Simulation summary

[PBEsol ΔSCF on r2SCAN+rVV10 geometries] fluorinated monoclinic HfO2(-111), with 18.3 F per nm², surface F atom (bonded to 2 Hf; 0.3 Å below the adsorbate-free surface's top heavy atom; one of 2 alike) beside intact adsorbed SiMe3(OMe), coverage 0.76 per nm² (remark: its lab check passed, but had no case like this; the surface is metastable, as it has a lower form; a bond of the surface opens): E_B(F 1s) (adsorbate-free surface E_vac = 0, calibrated to one experimental line) = 692.26 eV
[HSE06 ΔSCF on r2SCAN+rVV10 geometries] Al2O3(0001) (α phase, fluorinated, bridging F: 15.3 nm⁻²), surface F atom (bonded to C of the adsorbate; 1.7 Å above the adsorbate-free surface's top heavy atom) beside reacted CH2 (turned into CH2F (with F from the slab, on Al)), 0.73 nm⁻² coverage (remark: its lab check passed, but had no case like this; other products may be lower): E_B(F 1s) (adsorbate-free surface E_vac = 0, calibrated to one experimental line) = 691.60 eV